Calculated properties

ZrNb3CrN5 (R3m); r²SCAN; formation energy per atom -1.23 eV/atom
NaClF6 (R-3, No. 148); r²SCAN+D3(BJ) (remark: doubtful: it includes the strain energy of another functional's geometry); formation energy per atom -1.17 eV/atom
CdI2-type HfTe2, +0.8% uniaxial strain along [11-20]; rev-vdW-DF2; V/N 29.9 A^3/atom
pyrite-type CoPS; WC; V/N 12.9 A^3/atom
Co3Ni3Cu (Cm); EAM (force field); polycrystalline shear modulus in the Voigt-Reuss-Hill approximation 72.78 GPa; Young's modulus (Voigt–Reuss–Hill average) 191.3 GPa; νH 0.314; longitudinal sound velocity vl (polycrystalline) 5.503 km s⁻¹; polycrystalline transverse sound velocity 2.864 km s⁻¹; θD^el 427.3 K
MgPb3SnTe5 (R3m, No. 160), R3m order with 7% unlike pairs; r²SCAN; formation energy per atom -0.54 eV/atom
Au2Cu (Cmcm, No. 63); LAK; DOS within ~0.4 eV of EF 0.263 states/eV per atom
Mn3Fe2Ni (P3m1, No. 156); PBEsol+DMFT; calculated band gap Eg 0.00 eV
GdCu2Al3 (P6/mmm, No. 191); PBEsol; bulk modulus K 104 GPa
Fe2Pt3Pd2 (C2/m, No. 12), on the lattice of Fe2Pt3Ni2; HSE06; calculated band gap Eg 0.00 eV
TiSn2PtSe8 (P2/m, No. 10); vdW-DF2; bulk modulus K 28 GPa
Ba5Zn6 (P-6m2); PBEsol; elastic modulus C33 40.88 GPa; elastic modulus C44 11.06 GPa; νH 0.325; longitudinal sound velocity vl (polycrystalline) 2.641 km s⁻¹; polycrystalline transverse sound velocity 1.345 km s⁻¹; θD^el 145.9 K